Computed values

Cd4S3Se (space group Pc)
functional: PET-OMat-S (machine-learned potential)
cell volume per atom: 27.1 Å^3/atom

tetragonal LiMnAs (space group P4/nmm)
functional: revTPSS
remark: not the ground state
cell volume per atom: 13.5 Å^3/atom

hexagonal Mo2InC (space group P63/mmc)
functional: DFT-PBEsol
cell volume per atom: 14.3 Å^3/atom

SnPtS4 (space group C2/m)
functional: vdW-DF2
cell volume per atom: 23.8 Å^3/atom

monoclinic Ru2NiCu5 (space group C2/m), at 10 GPa
functional: PET-OMat-S (machine-learned potential)
cell volume per atom: 11.8 Å^3/atom

TiRh4Al5 (space group P4/mmm)
functional: PET-OMat-S (machine-learned potential)
cell volume per atom: 14.1 Å^3/atom

CdMg4S2Se3 (space group I-4m2)
functional: r²SCAN-L
cell volume per atom: 25.0 Å^3/atom

monoclinic C7Br5N (space group Pc)
functional: r²SCAN+D3(BJ)
cell volume per atom: 20.7 Å^3/atom